## GeBi2Te4 [R-3m], +2% biaxial strain in the (10-10) plane, other dimensions held
LDA results
computed E_gap: 0.67 eV
experimental value: unstrained GeBi2Te4 (trigonal, R-3m): band gap = 0.19 eV

## strontium molybdate(VI) [#141]
HSE06 results
computed E_gap: 5.55 eV

## S₂Se₈Sn₃Ta₂ [#156]
r²SCAN results
computed E_gap: 0.00 eV

## Br₅RbZn₂ [#5], keeping the RbZn₂I₅ lattice
HSE06 results
computed E_gap: 4.69 eV

## Zr2VS4Se2 [Cm]
rev-vdW-DF2 results
computed E_gap: 0.00 eV

## Sn2H2Cl4 [P21/c]
rVV10 results
computed E_gap: 2.79 eV

## C₇H₁₀O₅ [#1]
B3LYP results
computed E_gap: 6.91 eV

## Br₅Lu₂ [#11]
HISS results
computed E_gap: 0.00 eV

## Hf₂Ir₃Ni₃ [#47], +1.5% (010) biaxial strain
r²SCAN results
computed E_gap: 0.00 eV

## AgPdSn [#129]
PBEsol results
computed E_gap: 0.00 eV

## Al₃BN₂P₂ [#156]
HSE12s results
computed E_gap: 0.00 eV

## HgSSe₃Zn₃ [#6]
LMBJ results
computed E_gap: 1.80 eV

## B20 manganese silicide, at 15 GPa
r²SCAN results
computed E_gap: 0.00 eV
experimental value: MnSi (P213) at ambient pressure: band gap = 0 eV (a metal, no gap)

## CuGeHfSi [#129]
HSE06 results
computed E_gap: 0.00 eV

## C₃NSi₂Ti₈ [#8], sheared by +4.5% between the [001] and [010] axes
HSEsol results
computed E_gap: 0.00 eV

## K₂SSb₂Se₃ [#1], at 2 GPa
HSE06 results
computed E_gap: 1.68 eV

## Pb3ZrTi2O9 [Cmmm], at 6 GPa
GW (G0W0@HSE06) results
computed E_gap: 3.42 eV

## AsB₄GaSb₄ [#8]
HSE06 results
computed E_gap: 0.54 eV

## AlSSbZn [#160], keeping the CdAlSbS lattice
HSEsol results
computed E_gap: 0.45 eV

## HfPo [F-43m]
HSE06 results
computed E_gap: 0.00 eV

## Ba2IrO6 [Fm-3m], +3% biaxial strain in the (110) plane
HSE06 results
computed E_gap: 0.00 eV

## CdSe₃Sn₃Te₃Zn₂ [#157]
TM results
computed E_gap: 1.07 eV

## BiCsSr [#129]
mBJ results
computed E_gap: 1.64 eV

## palladium monotelluride [#216]
HSEsol results
computed E_gap: 0.00 eV
experimental value: PdTe (NiAs type, P63/mmc): band gap = 0 eV (a metal, no gap)